Simulation summary

Within DFT-r2SCAN, InIr<sub>2</sub>Mg [P4/mmm] is found to have a V/N of 15.8 Å3/atom.